Computed values

We ran r2SCAN meta-GGA on Ba2CaAu4Ga3 (P-4m2) and found that its interband part of Im ε(ω) at a photon energy of 3 eV is 6.4 and its interband part of Im ε(ω) at a photon energy of 5 eV is 5.7.